Computed values

## Sr2CuZn (R3m, #160), +2.4% [11-20] uniaxial strain
DFT-r2SCAN results
remark: without LO-TO splitting
highest Γ-point phonon frequency: 168 1/cm

## Mg3Cd2O5 (R-3m, #166)
DFT-PBEsol results
remark: without LO-TO splitting
highest Γ-point phonon frequency: 594 1/cm

## CsRbCa2As2 (P4mm)
DFT-r2SCAN results
remark: without LO-TO splitting
highest Γ-point phonon frequency: 221 1/cm

## MgZnSSe (R3m), -1.5% biaxial strain in the (10-10) plane
DFT-r2SCAN results
remark: without LO-TO splitting
highest Γ-point phonon frequency: 396 1/cm

## RbKPdBr4 (Pmmm, #47), 1.5 GPa
PET-MAD-S 1.6 (machine-learned potential) results
remark: without LO-TO splitting
highest Γ-point phonon frequency: 251 1/cm

## Ba2AsP7 (P1, #1)
PET-OMAD-S (machine-learned potential) results
remark: without LO-TO splitting
highest Γ-point phonon frequency: 449 1/cm

## Ti3S4Te2 (P3m1, #156)
r2SCAN+D3(BJ) results
remark: without LO-TO splitting
highest Γ-point phonon frequency: 377 1/cm

## LiLuNiSn (F-43m), +2% biaxial strain in the (001) plane, other dimensions held
SevenNet-l3i5 (machine-learned potential) results
remark: without LO-TO splitting
highest Γ-point phonon frequency: 341 1/cm